Simulation summary

* diamond cubic silicon (Fd-3m, No. 227), Si_i–B_Si complex, charge 0, spin 1/2, about Cs symmetry, nucleus: Si with 1 B at 2.02 Å and 3 Si at 2.35 to 2.38 Å, 2.02 Å from the atom with the most spin: DD-PBE0 on HSE06 geometries (remark: this charge is never the stable one; the isotropic part lacks core polarization) Fermi-contact hyperfine coupling a for silicon-29 -23.4 MHz, axial component b of the ²⁹Si hyperfine tensor (A∥ = a + 2b) -0.71 MHz
* β-silicon carbide, V_C–V_C complex, 3C polytype, charge +1, spin 1/2, about Cs symmetry, nucleus: Si with 4 C at 1.88 to 1.89 Å, 3.05 Å from the atom with the most spin, mean of 2 alike: HSE (remark: the isotropic part lacks core polarization) Fermi-contact hyperfine coupling a for silicon-29 -16.8 MHz, axial component b of the ²⁹Si hyperfine tensor (A∥ = a + 2b) -2.39 MHz
* beta-silicon nitride, point defect Ta_i, charge 0, spin 1/2, about S6 symmetry, nucleus: Si with 4 N at 1.74 to 1.76 Å, 2.76 Å from the atom with the most spin, mean of 6 alike: PBEsol on HSE06 geometries (remark: the isotropic part lacks core polarization) Fermi-contact hyperfine coupling a for silicon-29 3.50 MHz, axial component b of the ²⁹Si hyperfine tensor (A∥ = a + 2b) 0.52 MHz
* alpha-quartz SiO2 (P3221), N on O's site next to interstitial Cu, charge +1, spin 1/2, about C1 symmetry, nucleus: Si with 3 O at 1.60 to 1.64 Å and 1 N at 1.68 Å, 2.77 Å from the atom with the most spin, mean of 2 alike: HSE (remark: the isotropic part lacks core polarization) Fermi-contact hyperfine coupling a for silicon-29 12.3 MHz, axial component b of the ²⁹Si hyperfine tensor (A∥ = a + 2b) -0.65 MHz